Calculated properties

TiSi3O8 in Fmm2, #42, constrained to the GeSi3O8 lattice by r2SCAN => directionally averaged hole effective mass (harmonic mean) 1.581 m₀
TaNb2N3 in Amm2 by MACE-MPA-0 (machine-learned potential) => volume per atom 11 A^3/atom